We ran SevenNet-0 (machine-learned potential) on Ag2NiSn [Pmm2] and found that its compression modulus is 63 GPa.
When B2 ScRu [Pm-3m] is calculated with r²SCAN, the compression modulus is 152 GPa.
We ran PET-OMat-S (machine-learned potential) on orthorhombic Co1 Fe1 Pd2 [Pmm2, orthorhombic] and found that its compression modulus is 164 GPa.
We ran r²SCAN on AuGa2 [P-3m1] and found that its compression modulus is 70 GPa.
When hexagonal Ag1 Ni1 [P-6m2, hexagonal] is calculated with EAM (force field), the compression modulus is 126 GPa.
We ran PET-OMat-S (machine-learned potential) on rhombohedral Cl12 Cs4 Ge1 Sn1 [R-3m, rhombohedral] and found that its compression modulus is 9 GPa.
When monoclinic Al2 As3 In1 [Cm, monoclinic] is calculated with MACE-MPA-0 (machine-learned potential), the compression modulus is 68 GPa.
When cubic Hf1 Ni4 Sc1 [F-43m, cubic] is calculated with PET-OMat-S (machine-learned potential), the compression modulus is 159 GPa.